Calculated properties

## GaMo$_{2}$Nb$_{6}$ in P$\bar{3}$m1, #164
r²SCAN results
imaginary part of the interband dielectric function at 0.5 eV: 122
imaginary part of the interband dielectric function at 0.75 eV: 86
imaginary part of the interband dielectric function at 1 eV: 71
imaginary part of the interband dielectric function at 1.25 eV: 62
imaginary part of the interband dielectric function at 1.5 eV: 46
imaginary part of the interband dielectric function at 2 eV: 28

## Bi$_{2}$SnY$_{6}$Te$_{3}$ in C2/m, #12
r2SCAN+rVV10 results
imaginary part of the interband dielectric function at 3 eV: 9.6
imaginary part of the interband dielectric function at 5 eV: 9.3

## Sc$_{6}$YTe$_{8}$ in Fm$\bar{3}$m, #225
r2SCAN+rVV10 results
imaginary part of the interband dielectric function at 0.5 eV: 12
imaginary part of the interband dielectric function at 0.75 eV: 5.0
imaginary part of the interband dielectric function at 1 eV: 4.4
imaginary part of the interband dielectric function at 1.25 eV: 3.5
imaginary part of the interband dielectric function at 1.5 eV: 2.2
imaginary part of the interband dielectric function at 2 eV: 3.9

## Zn$_{5}$Y$_{4}$Sr in P4/mmm, #123
r²SCAN results
imaginary part of the interband dielectric function at 0.5 eV: 42
imaginary part of the interband dielectric function at 0.75 eV: 25
imaginary part of the interband dielectric function at 1 eV: 20
imaginary part of the interband dielectric function at 1.25 eV: 19
imaginary part of the interband dielectric function at 1.5 eV: 19
imaginary part of the interband dielectric function at 2 eV: 17